First-principles data

compound & space group & method & remark & result \\
\hline
thallium bismuth disulfide & R-3m, no. 166 & r²SCAN + spin-orbit coupling & The undoped crystal's own electrons and holes change the coefficient by 10 μV/K or more up to 10¹⁸ per cm³ at 300 K, up to 10¹⁹ at 600 K and up to 10¹⁹ at 900 K, and the second set's often at heavier doping and lower temperature too. Those values, of which some even have their sign reversed, hang on the gap, and on giving electrons and holes the same relaxation time. r2SCAN usually makes a gap too narrow. HSE06 gives these bands a gap of 0.27 eV & intrinsic carrier conc. (T = 300 K) 1e+17 per cm³; intrinsic carrier conc. (T = 600 K) 1.4e+18 per cm³; intrinsic carrier conc. (T = 900 K) 6.1e+18 per cm³ \\
Hf2ZrPd4Sb4 (hafnium zirconium palladium antimonide) & I-42m, no. 121 & r²SCAN + spin-orbit coupling & The undoped crystal's own electrons and holes change the coefficient by 10 μV/K or more up to 10¹⁹ per cm³ at 900 K, and the second set's often at heavier doping and lower temperature too. Those values hang on the gap, and on giving electrons and holes the same relaxation time. HSE06 gives these bands a gap of 0.93 eV & intrinsic carrier conc. (T = 600 K) 6.2e+16 per cm³; intrinsic carrier conc. (T = 900 K) 1.9e+18 per cm³ \\
RbY2CuS4 & Cmcm & r²SCAN + spin-orbit coupling & The undoped crystal's own electrons and holes change the coefficient by 10 μV/K or more up to 10¹⁸ per cm³ at 900 K, and the second set's often at heavier doping and lower temperature too. Those values hang on the gap, and on giving electrons and holes the same relaxation time. r2SCAN usually makes a gap too narrow. HSE06 gives these bands a gap of 1.98 eV & intrinsic carrier conc. (T = 600 K) 9.8e+14 per cm³; intrinsic carrier conc. (T = 900 K) 1.1e+17 per cm³ \\
Ag2SnSiTe4 & Fmm2, no. 42 & r²SCAN + spin-orbit coupling & The undoped crystal's own electrons and holes change the coefficient by 10 μV/K or more up to 10¹⁸ per cm³ at 600 K and up to 10¹⁹ at 900 K, and the second set's often at heavier doping and lower temperature too. Those values, of which some even have their sign reversed, hang on the gap, and on giving electrons and holes the same relaxation time. r2SCAN usually makes a gap too narrow. HSE06 gives these bands a gap of 0.70 eV & intrinsic carrier conc. (T = 300 K) 2.1e+15 per cm³; intrinsic carrier conc. (T = 600 K) 4.4e+17 per cm³; intrinsic carrier conc. (T = 900 K) 4.1e+18 per cm³ \\
LaAsS & Pnma & r²SCAN + spin-orbit coupling & The undoped crystal's own electrons and holes change the coefficient by 10 μV/K or more up to 10¹⁸ per cm³ at 300 K, up to 10¹⁹ at 600 K and up to 10²⁰ at 900 K, and the second set's often at heavier doping and lower temperature too. Those values, of which some even have their sign reversed, hang on the gap, and on giving electrons and holes the same relaxation time. r2SCAN usually makes a gap too narrow. HSE06 gives these bands a gap of 0.11 eV & intrinsic carrier conc. (T = 300 K) 1.1e+18 per cm³; intrinsic carrier conc. (T = 600 K) 7.4e+18 per cm³; intrinsic carrier conc. (T = 900 K) 2.1e+19 per cm³ \\
ZnGa2Te4 & P-42m & r²SCAN + spin-orbit coupling & The undoped crystal's own electrons and holes change the coefficient by 10 μV/K or more up to 10¹⁸ per cm³ at 900 K, and the second set's often at heavier doping and lower temperature too. Those values hang on the gap, and on giving electrons and holes the same relaxation time. r2SCAN usually makes a gap too narrow. HSE06 gives these bands a gap of 1.08 eV & intrinsic carrier conc. (T = 600 K) 2e+16 per cm³; intrinsic carrier conc. (T = 900 K) 5.3e+17 per cm³ \\
PbZrS3 (lead zirconium sulfide) & Pnma, no. 62 & r²SCAN + spin-orbit coupling & - & intrinsic carrier conc. (T = 900 K) 1.8e+16 per cm³ \\
V2MoO8 & C2/m & HSE06 + spin-orbit coupling & - & intrinsic carrier conc. (T = 600 K) 5.9e+16 per cm³; intrinsic carrier conc. (T = 900 K) 1.4e+18 per cm³ \\
SrAgBi intermetallic & P63/mmc, no. 194 & r²SCAN + spin-orbit coupling & The undoped crystal's own electrons and holes change the coefficient by 10 μV/K or more up to 10¹⁹ per cm³ at 300 K, up to 10²⁰ at 600 K and up to 10²⁰ at 900 K, and the second set's often at heavier doping and lower temperature too. Those values, of which some even have their sign reversed, hang on the overlap, and on giving electrons and holes the same relaxation time. r2SCAN can close a real gap & intrinsic carrier conc. (T = 300 K) 2.1e+19 per cm³; intrinsic carrier conc. (T = 600 K) 4.3e+19 per cm³; intrinsic carrier conc. (T = 900 K) 6.9e+19 per cm³ \\
SrCaTeSe & R3m, no. 160 & r²SCAN + spin-orbit coupling & - & intrinsic carrier conc. (T = 900 K) 8.7e+14 per cm³ \\
ε-HfH2 & I4/mmm & r²SCAN + spin-orbit coupling & The undoped crystal's own electrons and holes change the coefficient by 10 μV/K or more up to 10²¹ per cm³ at 300 K, up to 10²¹ at 600 K and up to 10²¹ at 900 K, and the second set's often at heavier doping and lower temperature too. Those values, of which some even have their sign reversed, hang on the overlap, and on giving electrons and holes the same relaxation time. r2SCAN can close a real gap. HSE06 gives these bands no gap & intrinsic carrier conc. (T = 300 K) 1.3e+21 per cm³; intrinsic carrier conc. (T = 600 K) 1.4e+21 per cm³; intrinsic carrier conc. (T = 900 K) 1.6e+21 per cm³ \\
MoAlB MAB phase & - & HSE06 + spin-orbit coupling & - & intrinsic carrier conc. (T = 300 K) 1.4e+21 per cm³; intrinsic carrier conc. (T = 600 K) 1.4e+21 per cm³; intrinsic carrier conc. (T = 900 K) 1.5e+21 per cm³ \\
chalcopyrite cadmium germanium diphosphide & I-42d, no. 122 & r²SCAN + spin-orbit coupling & - & intrinsic carrier conc. (T = 900 K) 1.1e+16 per cm³ \\
AgBi2S3Cl & P21/m & HSE06 + spin-orbit coupling & - & intrinsic carrier conc. (T = 600 K) 1.3e+15 per cm³; intrinsic carrier conc. (T = 900 K) 1.2e+17 per cm³ \\
NbIrGe (niobium iridium germanide) & Pnma, no. 62 & r²SCAN + spin-orbit coupling & The undoped crystal's own electrons and holes change the coefficient by 10 μV/K or more up to 10²¹ per cm³ at 300 K, up to 10²¹ at 600 K and up to 10²¹ at 900 K, and the second set's often at heavier doping and lower temperature too. Those values, of which some even have their sign reversed, hang on the overlap, and on giving electrons and holes the same relaxation time & intrinsic carrier conc. (T = 300 K) 6e+20 per cm³; intrinsic carrier conc. (T = 600 K) 7.6e+20 per cm³; intrinsic carrier conc. (T = 900 K) 1e+21 per cm³ \\
CsCl-type TiBe & - & r²SCAN + spin-orbit coupling & The undoped crystal's own electrons and holes change the coefficient by 10 μV/K or more up to 10²¹ per cm³ at 300 K, up to 10²¹ at 600 K and up to 10²¹ at 900 K, and the second set's often at heavier doping and lower temperature too. Those values hang on the overlap, and on giving electrons and holes the same relaxation time. HSE06 gives these bands no gap & intrinsic carrier conc. (T = 300 K) 9.9e+20 per cm³; intrinsic carrier conc. (T = 600 K) 1.2e+21 per cm³; intrinsic carrier conc. (T = 900 K) 1.5e+21 per cm³ \\
SrY2GeN4 & Cmcm, no. 63 & r²SCAN + spin-orbit coupling & - & intrinsic carrier conc. (T = 900 K) 1.8e+16 per cm³ \\
Cu2ZnSiTe2S2 & C2, no. 5 & HSE06 + spin-orbit coupling & - & intrinsic carrier conc. (T = 900 K) 1.6e+15 per cm³ \\
MoAl5 & P6322 & HSE06 + spin-orbit coupling & - & intrinsic carrier conc. (T = 300 K) 2.7e+21 per cm³; intrinsic carrier conc. (T = 600 K) 2.8e+21 per cm³; intrinsic carrier conc. (T = 900 K) 2.8e+21 per cm³ \\
LaAgZnAs2 (lanthanum silver zinc arsenide) & P3m1, no. 156 & r²SCAN + spin-orbit coupling & The undoped crystal's own electrons and holes change the coefficient by 10 μV/K or more up to 10¹⁸ per cm³ at 600 K and up to 10¹⁹ at 900 K, and the second set's often at heavier doping and lower temperature too. Those values hang on the gap, and on giving electrons and holes the same relaxation time. r2SCAN usually makes a gap too narrow. HSE06 gives these bands a gap of 0.71 eV & intrinsic carrier conc. (T = 300 K) 2.6e+14 per cm³; intrinsic carrier conc. (T = 600 K) 1.8e+17 per cm³; intrinsic carrier conc. (T = 900 K) 2.8e+18 per cm³ \\
zinc-blende CdSe & F-43m & HSE06 + spin-orbit coupling & - & intrinsic carrier conc. (T = 900 K) 3.9e+15 per cm³ \\
CaZn2P2 & P-3m1 & HSE06 + spin-orbit coupling & - & intrinsic carrier conc. (T = 900 K) 7.4e+15 per cm³ \\
BaSi2 & P4332 & r²SCAN + spin-orbit coupling & The undoped crystal's own electrons and holes change the coefficient by 10 μV/K or more up to 10¹⁸ per cm³ at 300 K, up to 10²⁰ at 600 K and up to 10²⁰ at 900 K, and the second set's often at heavier doping and lower temperature too. Those values hang on the gap, and on giving electrons and holes the same relaxation time. r2SCAN usually makes a gap too narrow. HSE06 gives these bands a gap of 0.36 eV & intrinsic carrier conc. (T = 300 K) 1.4e+18 per cm³; intrinsic carrier conc. (T = 600 K) 2.5e+19 per cm³; intrinsic carrier conc. (T = 900 K) 9e+19 per cm³ \\
BeSiAsP & Cc, no. 9 & r²SCAN + spin-orbit coupling & - & intrinsic carrier conc. (T = 600 K) 2.3e+14 per cm³; intrinsic carrier conc. (T = 900 K) 3.2e+16 per cm³ \\
alpha-elemental tin & - & HSE06 + spin-orbit coupling & - & intrinsic carrier conc. (T = 300 K) 1.9e+18 per cm³; intrinsic carrier conc. (T = 600 K) 9.2e+18 per cm³; intrinsic carrier conc. (T = 900 K) 2.1e+19 per cm³ \\
As2Te2S & R-3m, no. 166 & HSE06 + spin-orbit coupling & - & intrinsic carrier conc. (T = 600 K) 1.4e+16 per cm³; intrinsic carrier conc. (T = 900 K) 4.9e+17 per cm³ \\
Ba2ZnSbP & P21/m & r²SCAN + spin-orbit coupling & The undoped crystal's own electrons and holes change the coefficient by 10 μV/K or more up to 10¹⁸ per cm³ at 600 K and up to 10¹⁹ at 900 K, and the second set's often at heavier doping and lower temperature too. Those values hang on the gap, and on giving electrons and holes the same relaxation time. r2SCAN usually makes a gap too narrow. HSE06 gives these bands a gap of 0.92 eV & intrinsic carrier conc. (T = 600 K) 1.5e+17 per cm³; intrinsic carrier conc. (T = 900 K) 2.4e+18 per cm³ \\
GeSi2As3 & C2/m & r²SCAN + spin-orbit coupling & The undoped crystal's own electrons and holes change the coefficient by 10 μV/K or more up to 10¹⁸ per cm³ at 900 K, and the second set's often at heavier doping and lower temperature too. Those values hang on the gap, and on giving electrons and holes the same relaxation time. r2SCAN usually makes a gap too narrow. HSE06 gives these bands a gap of 1.24 eV & intrinsic carrier conc. (T = 600 K) 1.2e+16 per cm³; intrinsic carrier conc. (T = 900 K) 4.3e+17 per cm³ \\
Cu3AsS4 & P-43m, no. 215 & HSE06 + spin-orbit coupling & - & intrinsic carrier conc. (T = 300 K) 2.9e+20 per cm³; intrinsic carrier conc. (T = 600 K) 3.2e+20 per cm³; intrinsic carrier conc. (T = 900 K) 3.7e+20 per cm³ \\
HgCd2S3 (mercury cadmium sulfide) & Cmc21, no. 36 & HSE06 + spin-orbit coupling & - & intrinsic carrier conc. (T = 900 K) 1.6e+15 per cm³ \\
PtGa intermetallic & P213, no. 198 & r²SCAN + spin-orbit coupling & The undoped crystal's own electrons and holes change the coefficient by 10 μV/K or more up to 10²¹ per cm³ at 300 K, up to 10²¹ at 600 K and up to 10²¹ at 900 K, and the second set's often at heavier doping and lower temperature too. Those values hang on the overlap, and on giving electrons and holes the same relaxation time. HSE06 gives these bands no gap & intrinsic carrier conc. (T = 300 K) 1.2e+21 per cm³; intrinsic carrier conc. (T = 600 K) 1.3e+21 per cm³; intrinsic carrier conc. (T = 900 K) 1.4e+21 per cm³ \\
ZrCoBi & F-43m & HSE06 + spin-orbit coupling & - & intrinsic carrier conc. (T = 600 K) 1.3e+15 per cm³; intrinsic carrier conc. (T = 900 K) 1.5e+17 per cm³ \\